First-principles data

r2SCAN molecular dynamics predicts that the recoil ejection of TiO from the surface of initially bare TiN(100), then modified (N replaced by 2 O: 2.8 per nm²) (kick along the outward normal to the group TiO as a whole, which has 3 Ti-N and 2 Ti-O bonds to the surface and whose Ti lies 1.64 Å below the highest atom, 0.71 nm² cell at 0 K, one trajectory after a recoil of 6.981 eV) has a largest displacement in the slab (as the TiO comes clear) of 0.23 Å.

r2SCAN molecular dynamics predicts that the recoil ejection of OH from the surface of amorphous Si2N2O with 1.7 NH2, 3.4 OH and 3.4 NH per nm² (kick along the outward normal to the group OH as a whole, which has 1 O-Si bond to the surface and whose O lies 1.02 Å below the highest atom, 1.18 nm² cell at 0 K, one trajectory after a recoil of 7.624 eV) (remark: a learned potential made the glass) has a largest displacement in the slab (as the OH comes clear) of 0.55 Å.

r2SCAN molecular dynamics gives the recoil ejection of Si(NH2) from the surface of Si3N4(0001) (β phase, NH2 coverage: 6.0 nm⁻², NH coverage: 6.0 nm⁻²) (kick along the outward normal to the group Si(NH2) as a whole, which has 3 Si-N bonds to the surface and whose Si lies 2.27 Å below the highest atom, 1.50 nm² cell at 0 K, one trajectory after a recoil of 22.62 eV) a largest displacement in the slab (as the Si(NH2) comes clear) of 1.71 Å.

r2SCAN molecular dynamics predicts that the recoil ejection of SiH from the surface of Si(111), with one H on each top Si atom, then modified (added H: 1.7 per nm²) (kick along the outward normal to the group SiH as a whole, which has 3 Si-Si bonds to the surface and whose Si lies 1.50 Å below the highest atom, 1.15 nm² cell at 0 K, one trajectory after a recoil of 9.896 eV) has a largest displacement in the slab (as the SiH comes clear) of 0.64 Å.

r2SCAN molecular dynamics predicts that the recoil ejection of GeH from the surface of Ge(111) surface with every top-layer atom capped by a single H (kick along the outward normal to the group GeH as a whole, which has 3 Ge-Ge bonds to the surface and whose Ge lies 1.55 Å below the highest atom, 1.25 nm² cell at 0 K, one trajectory after a recoil of 7.214 eV) has a largest displacement in the slab (as the GeH comes clear) of 0.56 Å.

r2SCAN molecular dynamics gives the recoil ejection of Cl from the surface of Si0.5Ge0.5(100)-(2×1), with one H on each dimer atom, then modified (added HCl: 4.9 per nm²) (kick along the outward normal to the Cl atom, which has 1 Cl-Si bond to the surface and is outermost, 1.22 nm² cell at 0 K, one trajectory after a recoil of 4.294 eV) a largest displacement in the slab (as the Cl3Si comes clear) of 0.77 Å.